Simulation summary

According to DFT (r2SCAN), La2TaNbO8 (Cm) (1 + 1 superlattice) has an avg. distance from Ta to its 6 NNs of 1.992 Å and an avg. distance from Nb to its 6 NNs of 1.992 Å.